DFT results

With r2SCAN+rVV10, we obtain for SiH$_2$ precursor or reactant on a fluorinated monoclinic HfO$_2$(-111) surface with 18.3 fluorine atoms per nm² (0.76 intact molecules per nm²) (remark: the surface is metastable, as it has a lower form; a bond of the surface opens) a q$_{ads}$ (Bader, net) of 1.78 e and a vacuum level shift upon adsorption of -1.15 eV.